Compound, Space group, Case, Functional, Remark, Result
RuTi, Pm-3m, "Sb on Ru's site, rich limits set by the pure elements or spontaneous vacancies, ignoring other compounds", PBEsol on r2SCAN geometries, not checked against measurements, heat of solution of bulk antimony at the Ru-rich limit 2.00 eV; heat of solution of bulk antimony at the Ti-rich limit 0.49 eV
2×1-reconstructed Si(100) surface with each dimer atom capped by a single hydrogen atom, -, "reaction Si-H* + Al(iBu)3 → Si-Al(iBu)2* + isobutane (ligand exchange on a hydrogen-ended surface), periodic cell with a 1.18 nm² cross section", r2SCAN+rVV10, crowded by its periodic images, change in outward electric dipole moment per cell on forming the activated complex from the unreacted surface 0.22 e Å; Hirshfeld partial charge of the reacting Si at the TS 0.01 e; Hirshfeld partial charge of the reacting H at the TS -0.01 e; Hirshfeld partial charge of the reacting Al at the TS 0.39 e; Hirshfeld partial charge of the reacting C at the TS -0.14 e
hydroxyl-terminated α-Al2O3(0001) (15.3 μ-OH/nm²), -, "band of the bend of OH bonded to two Al (mixed with the Si-O stretch of O bonded to two Al and Si; the 2nd highest in wavenumber of 3 such; one mode per cell) at the reacting site before the step O-SiMe3* + AlMe3 → O-AlMe2* + SiMe4 (earlier: SiMe3(NMe2) binds at O-H and loses NMe2 as HNMe2), lateral cell size 1.4 nm²", r2SCAN+rVV10, -, contribution of the assigned motion to the band 54 %
CH3 loss from Al(acac)(CH3)2* giving Al(acac)(CH3)* + CH3* on Rh(100), -, acac: acetylacetonate, RPBE//rev-vdW-DF2, -, TS energy vs. gas-phase reactant 0.47 eV
GeO2 glass, -, "one Ar atom, static structure, most stable location in one simulation box, center-to-nearest-atom distance in undisturbed glass: 2.97 Å, shortest contact: Ar···O 3.08 Å", r2SCAN+rVV10, a learned potential made the glass, highest harmonic frequency of the guest (host atoms fixed) 100 cm-1; 2nd largest harmonic wavenumber of the guest species with the host immobilized 60 cm-1; 3rd highest harmonic normal-mode frequency of the gas species with the glass network fixed 30 cm-1
a free-standing (010) film of 6 cation layers cut from polar orthorhombic (Pca21) HfO2, -, "polar axis c, 2×1 cell, bare, doped with 1 Ti for Hf per 53 Å² cell, dopants in the middle layers", r2SCAN+rVV10, not checked against measurements, mean effective co-ordination number of titanium 5.5; average Ti bond length 1.946 Å; mean net atomic charge of Ti from Bader analysis 2.34 e; average change in the vectors between bonded atoms far from any dopant 0.04 Å
wurtzite AlN, P63mc, "B on Al's site next to C on N's site, charge +2, Cs symmetry, local vibrational mode: the highest of 2, shared by the defect's B and C", r2SCAN meta-GGA, -, ¹¹B→¹⁰B isotope shift of the harmonic frequency for the defect's B atom 34.9 cm-1; harmonic vibrational frequency shift on substituting ¹³C for the defect's ¹²C -15.7 cm-1
"bare tetragonal SrTiO3(001), TiO2-ended", -, "ordered monolayer of the amine C12H27N (R-NH2 → RNH2*, R = dodecyl), 4.95 molecules/nm², 3 per cell", BEEF-vdW on rev-vdW-DF2 geometries, not checked against measurements, monolayer formation energy per molecule from the uncoated substrate and the vapor (negative values favorable) -1.57 eV
amorphous In-Ga-Zn oxide (In:Ga:Zn = 1:1:4), -, "In atom (bonded to 5 O; 3.97 Å from the defect) at an O vacancy with one H 3.0 Å away (charge -1; as H on metal; the missing O was bonded to 1 In and 2 Zn; the metals nearest to the vacant site are In at 1.5 Å, Zn at 1.7 Å, Zn at 2.6 Å, Ga at 3.1 Å and Zn at 3.1 Å)", r2SCAN meta-GGA, "not checked against measurements; a learned potential made the glass; metals trap two of the electrons, and in HSE06 such forms are almost never as stable as charge +1; without the cell's charged background, about 0.2 eV higher per unit of positive charge; with the core hole its sign may differ", initial-state contribution to the In 1s binding energy shift from the average over In atoms in the defect-free film 0.11 eV; initial-state In 1s core-level binding energy shift relative to the same atom in the defect-free structure -0.03 eV
Si at the coincidence interface of Ir(111) with Ti(0001), -, "one solute atom per 1.02 nm², matched at 16:13 surface cells, rotated by 13.9°, Ti strained by 2.7% and 2.7%", RPBE, "the same calculation in r2SCAN missed its lab check; an idealized interface, with no sites tried inside the Ti; the interface's composition is only metastable; a lower structure may exist; the conductor would break within itself first", "ΔW_sep per solute atom (Rice-Wang), solute on the Ti fracture surface, negative for embrittlement 0.16 eV"
Co (cobalt), "Fm-3m, cubic", "atomic oxygen adsorbed on the (111) surface, O* on the hcp site in the middle of the terrace (CN = 3 to terrace Co), one adsorbate per 7.3 Å step length, non-reconstructed (332) vicinal slab, 11.3 Å terraces, close-packed B-step with a triangular microfacet", RPBE on rescaled PBEsol geometries, -, μ(O) 0.2 μB
W, Im-3m, "step along [0-11] (that of faces tilted towards (100)) on the (211) surface, unreconstructed, one layer high, from the vicinal (12 5 5) surface with terraces 15.5 Å wide, for the W atom with 7 neighbours within 3.28 Å", DFT (PBEsol), -, outward displacement from the bulk position normal to the vicinal surface -0.22 Å; average bond length change relative to bulk -3.5 %; occupied d-band center relative to the Fermi level -2.13 eV
α-quartz silica, "P3221, trigonal", "complex formed by zirconium incorporated on the silicon sublattice and zirconium incorporated on the silicon sublattice, charge -1, spin 1/2, about C1 symmetry, nucleus: Zr with 4 O at 1.93 to 1.97 Å, part of the defect, 3.06 Å from the atom with the most spin", DD-PBE0 on HSE06 geometries, "hardly checked against measurements for such a metal; a lower, rearranged state exists; much of the isotropic part may be the PAW potential's error; the isotropic part is numerically unsure by about 3 MHz; the orbital term is left out, and may be large; the isotropic part lacks core polarization", ⁹¹Zr isotropic hyperfine coupling constant -79.7 MHz
bare Ir(111) slab, -, "O atom (in C2CoNO3; bonded to C; O-C 1.14 Å) of reacted Co(CO)3(NO) (split into C2CoNO3 (on Ir) and CO (on Ir)), θ = 0.98 nm⁻²", r2SCAN+rVV10, other products may be lower, height z (z = 0 at the top heavy atom of the adsorbate-free surface) 4.6 Å
"hydroxylated anatase TiO2(001), with 4.7 terminal OH per nm²", -, "surface O atom (bonded to H and Ti, and to Hf of the adsorbate; 0.5 Å above the adsorbate-free surface's top heavy atom) beside intact adsorbed HfI4, coverage 0.78 per nm²", r2SCAN on r2SCAN+rVV10 geometries, the real surface's full reconstruction is left out, "Bader charge on O in the ground state -1.30 e; Bader charge on O in the core-hole state, including the charge of the hole -0.83 e"
bare Nb(110), -, "ordered monolayer of the thiol C18H38S (R-SH → RS* + ½ H2, R = octadecyl), 4.34 molecules per nm², 1 per cell", optB88-vdW on rev-vdW-DF2 geometries, not checked against measurements; noisy by about 0.05 eV, φ (uncoated substrate) 4.71 eV